crystal, case, method, "qB(reacting W, TS) from Bader charge analysis [e]", "qB(reacting C, TS) from Bader charge analysis [e]", "qB(reacting S, TS) from Bader charge analysis [e]"
bare W(110), "reaction C4H9S* → C4H9* + S* at a full inhibitor layer of butanethiol (bound by BuSH → C4H9S* + ½ H2; 6.1 per nm²), 1.48 nm² cell", r²SCAN+rVV10, 0.39, -0.17, -0.83